First-principles data

tetragonal LiYTe$_{2}$ (I4$_{1}$/amd, no. 141) was studied in r2SCAN, where its theoretical bandgap energy equals 1.30 eV.
rhombohedral GeSiC$_{2}$ (R3m, no. 160) was studied in HSE06, where its theoretical bandgap energy equals 1.13 eV.
MoW2AlN4 (P3m1) was studied in HSE06, where its theoretical bandgap energy equals 0.00 eV.
ScMnAsO (P4/nmm) was studied in HSE06, where its theoretical bandgap energy equals 0.00 eV.